1. Mn2Ge (I4/mmm, no. 139): PET-OMat-S (machine-learned potential) mean atomic volume 13.5 Å³/atom
2. CsZnTlF4 (I4mm, no. 107), +1% uniaxial deformation along [001]: optB88-vdW mean atomic volume 18.4 Å³/atom